Simulation summary

formula & symmetry & system & functional & remark & result \\
\hline
Sr4Bi2O9 & P21/c, No. 14 & Li(Sr) center, 4e (0.16, 0.0, 0.67) & r2SCAN with HSE06 band edges & - & number of unpaired spins in charge state +2 1; number of unpaired spins in charge state +1 0.00; number of unpaired spins in charge state -1 0.00 \\
BaSrAuGe2Si (111) surface & Fmmm, No. 69 & terminated by AuGe over BaSr & r2SCAN & - & isotropic part of the surface stress tensor (positive for tension) 0.3 N/m \\
zinc-blende ZnSe & F-43m & Li on Zn's site next to N on Se's site & r2SCAN & - & (-1/-2) defect level above the top of the valence band 0.64 eV \\
quartz (silica) & P3221, No. 154 & Hf(Si)–F(i) complex & PBE0 & the host may rearrange around Hf_Si–F_i(0); Hf_Si–F_i can rearrange into a lower defect; F_i can rearrange into a lower defect & pair binding energy (positive = bound) for Hf(Si)^0 + F(i)^0 → (Hf(Si)–F(i))^0 0.81 eV \\
gillespite-type CaCrSi4O10 & - & Va(Ca)^0 center, Ca-rich chemical potentials & r2SCAN+U & - & ΔM_tot 0.0 Bohr magnetons \\
chalcopyrite copper aluminum ditelluride & - & Al(Te) center, defect formation energy minimized over growth conditions & r2SCAN+rVV10 with HSE06 band edges & further charges may be stable & formation energy ΔE_f with the Fermi level at the center of the bandgap 3.51 eV \\
Ba2GeS4 (001) surface & Pnma, No. 62 & terminated by Ba over 2 S & r2SCAN+rVV10 & - & outward relaxation of surface Ba atoms relative to the slab center -0.20 Å \\
α-cristobalite germania & - & Al(Ge) center & r2SCAN with HSE06 band edges & further charges may be stable & (0/-1) defect level above the top of the valence band 2.38 eV; (0/-1) defect level below the bottom of the conduction band 3.07 eV \\
CaAs2O6 & P-31m & O vacancy & DD-RSH-CAM & - & (+2/0) defect level above the top of the valence band 4.67 eV; (+2/0) defect level below the bottom of the conduction band 3.01 eV; (0/-1) defect level above the top of the valence band 6.03 eV; (0/-1) defect level below the bottom of the conduction band 1.64 eV; (-1/-2) defect level above the top of the valence band 6.37 eV; (-1/-2) defect level below the bottom of the conduction band 1.30 eV \\
gallium nitride (GaN) & - & Sn(Ga)–Va(N) complex & HSE06 & shallow levels aren't counted & most positive stable charge state 2 e; lowest stable charge state 0 e \\
beta-gallium(III) oxide & - & C(O)–Si(Ga) complex & PBE0 & - & (+1/0) defect level above the top of the valence band 3.39 eV; (0/-1) defect level above the top of the valence band 3.99 eV \\
Mn0.25Pb0.75Se & Fm-3m, No. 225 & substitutionally disordered alloy & r2SCAN+rVV10 & - & mean nearest-neighbor Pb–Se bond distance 3.06 Å; mean nearest-neighbor Mn–Se bond distance 2.83 Å \\